{"compound": "adlayer of NO on Al/Cu-terminated θ-CuAl2(101)", "system": "1.41 nm² cell", "method": "rev-vdW-DF2", "remark": "the surface itself rearranges; at best metastable in rev-vdW-DF2", "φ (coverage 2.8 nm⁻²) [eV]": 4.76, "q_Bader per adsorbate (average, 2.8 nm⁻²) [e]": -2.48, "φ (coverage 7.1 nm⁻²) [eV]": 5.28, "q_Bader per adsorbate (average, 7.1 nm⁻²) [e]": -2.16, "φ (coverage 8.5 nm⁻²) [eV]": 5.78, "q_Bader per adsorbate (average, 8.5 nm⁻²) [e]": -1.87}
{"compound": "I/Rh(100) with 13.9 I atoms nm⁻² adsorbed on the originally clean surface", "system": "1.15 nm² cell", "method": "r2SCAN+rVV10", "remark": "a rebuilt layer, which a real surface needn't reach; its electronic state is in doubt; r2SCAN+rVV10's magnetism here may be an artefact; this method missed its lab check on level shifts", "φ [eV]": 6.03, "work function change relative to the unmodified surface [eV]": 0.83}
{"compound": "TiN", "space_group": "Fm-3m", "system": "isolated 5.08 nm thick (100) slab, 24 atomic layers", "method": "PBEsol on rescaled r2SCAN geometries", "remark": "this method missed its lab check on elements' work functions", "electron work function [eV]": 2.97}
{"compound": "HfN", "space_group": "Fm-3m", "system": "free-standing 0.65 nm thick (111) film, 5 atomic layers, both faces Hf-terminated", "method": "PBEsol on rescaled r2SCAN geometries", "remark": "this method missed its lab check on elements' work functions", "electron work function [eV]": 4.52}